Calculated properties

1. amorphous InGaZnO4, In atom (bonded to 5 O; 2.56 Å from the defect) at an O vacancy holding one H (charge -1; as H on metal; the missing O was bonded to 2 In and 1 Ga; nearest metals Ga at 2.1 Å, Ga at 2.3 Å, In at 2.6 Å, In at 2.8 Å and In at 3.5 Å): DFT-r2SCAN (remark: not checked against measurements; a learned potential made the glass; it may ionize in a larger cell; metals trap two of the electrons, and in HSE06 such forms are almost never as stable as charge +1; without the cell's charged background, about 0.2 eV higher per unit of positive charge; with the core hole its sign may differ) initial-state contribution to the In 1s binding energy shift from the average over In atoms in the defect-free film 0.14 eV, initial-state In 1s core-level binding energy shift relative to the same atom in the defect-free structure 0.37 eV
2. amorphous In-Zn oxide (In:Zn = 1:1), In atom (bonded to 6 O; 2.72 Å from the defect) at an O vacancy (charge +2; the missing O was bonded to 4 In; nearest metals In at 2.1 Å, In at 2.3 Å, In at 2.6 Å, In at 2.7 Å and Zn at 3.0 Å): DFT-r2SCAN (remark: not checked against measurements; a learned potential made the glass; includes a lasting rearrangement of the glass; without the cell's charged background, about 0.2 eV higher per unit of positive charge; with the core hole its sign may differ) initial-state contribution to the In 1s binding energy shift from the average over In atoms in the defect-free film -0.22 eV, initial-state In 1s core-level binding energy shift relative to the same atom in the defect-free structure -0.18 eV
3. In-Ga-Zn oxide (amorphous, 2:1:1 metal atomic ratio), In atom (bonded to 5 O; 3.64 Å from the defect) at interstitial H (charge +1; as a hydroxyl; nearest metals Zn at 2.5 Å, Ga at 2.5 Å, In at 2.6 Å, Ga at 2.7 Å and In at 2.8 Å): DFT-r2SCAN (remark: not checked against measurements; a learned potential made the glass; without the cell's charged background, about 0.2 eV higher per unit of positive charge; with the core hole its sign may differ) initial-state contribution to the In 1s binding energy shift from the average over In atoms in the defect-free film 0.22 eV, initial-state In 1s core-level binding energy shift relative to the same atom in the defect-free structure 0.02 eV
4. In-Ga-Zn oxide (amorphous, 4:2:3 metal atomic ratio), In atom (bonded to 5 O; 3.40 Å from the defect) at interstitial H (charge -1; as a hydroxyl; nearest metals Ga at 2.2 Å, Zn at 2.2 Å, Ga at 2.5 Å, Zn at 2.6 Å and In at 3.1 Å): DFT-r2SCAN (remark: not checked against measurements; a learned potential made the glass; metals trap two of the electrons, and in HSE06 such forms are almost never as stable as charge +1; includes a lasting rearrangement of the glass; without the cell's charged background, about 0.2 eV higher per unit of positive charge; with the core hole its sign may differ) initial-state contribution to the In 1s binding energy shift from the average over In atoms in the defect-free film 0.12 eV, initial-state In 1s core-level binding energy shift relative to the same atom in the defect-free structure -0.12 eV